Compound	Space group	Case	Functional	Remark	Isotropic ¹⁷⁷Hf hyperfine coupling a [MHz]	Axial ¹⁷⁷Hf hyperfine coupling b (A∥ = a + 2b) [MHz]
polar orthorhombic HfO2	#29	strontium atom occupying a hafnium lattice site next to an yttrium atom occupying a hafnium lattice site, charge 0, spin 1/2, about C1 symmetry, nucleus: Hf with 7 O at 2.06 to 2.20 Å, 2.12 Å from the atom with the most spin	PBEsol on HSE06 geometries	a lower, rearranged state exists; the electron may be partly the host's own; the isotropic part lacks core polarization	-16.8	0.37
HfSiO4	I41/amd	B on Si's site next to P on Si's site, charge +1, spin 1/2, about Cs symmetry, nucleus: Hf with 8 O at 2.09 to 2.36 Å, 2.36 Å from the atom with the most spin	DD-PBE0 on HSE06 geometries	the isotropic part lacks core polarization	-10.6	-0.52